Calculated properties

With r2SCAN+rVV10, we obtain for the band of the symmetric C-H stretch of CH3 bonded to Si (3 modes per cell) at the reacting site after the step O-H* + SiMe3(NMe2) → O-SiMe3* + HNMe2 on silicon (100)-(2×1) surface with one OH group and one hydrogen atom per dimer and the groups lined up on one side of the row (in-plane cell area of 1.2 nm²) (remark: not checked against measurements; this method's intensities are noisy on Si and Ge, and weak ones by twofold or more; the product may have lower forms) an out-of-plane IR intensity per cell of 3.8 km/mol.
With rev-vdW-DF2, we obtain for the band of the rock of CH3 bonded to C (mixed with the rock of CH3 bonded to N; the highest in wavenumber of 3 such; 3 modes per cell) at the reacting site before the step O-H* + O-Hf(NEtMe)3* → (O)2Hf(NEtMe)2* + HNEtMe (earlier: Hf(NEtMe)4 binds at O-H and loses NEtMe as HNEtMe) on amorphous SiO2 with 4.1 OH per nm² (1.5 nm² cell) (remark: not checked against measurements; one small patch, and a learned potential made the glass) an out-of-plane IR intensity per cell of 2.4 km/mol.